Formula; Case; Theory; Remark; Core-level Zn 2p binding-energy shift (relative to its element's mean in the defect-free film) [eV]
a-InGaZnO4; "Zn atom (neighbours O at 1.93, 1.98 and 2.02 Å; H at 1.66 Å; nearest metal Ga at 2.89 Å; 1.66 Å from the defect) at interstitial H (charge -1; as H on metal; nearest metals Zn at 1.7 Å, Zn at 1.7 Å, Ga at 2.2 Å, In at 2.8 Å and In at 3.0 Å)"; LAK ΔSCF on r2SCAN geometries; "not checked against measurements; a learned potential made the glass; usually not the lowest form at this charge; without the cell's charged background, about 0.2 eV higher per unit of positive charge"; 0.13